Simulation summary

- NbAu2 (space group #191), under biaxial strain of +1% in the (0001) plane: rMS-RPBEl (remark: doubtful) average electron speed at the Fermi level 5.986 10⁵ m/s
- lutetium polonide (LuPo) (space group #194): LDA+SOC (remark: doubtful) average electron speed at the Fermi level 3.902 10⁵ m/s
- B2 lead selenide: MS-B86bl average electron speed at the Fermi level 4.620 10⁵ m/s
- Sn3Ga (space group Pm-3m): vdW-DF3-opt1 (remark: doubtful) average electron speed at the Fermi level 8.778 10⁵ m/s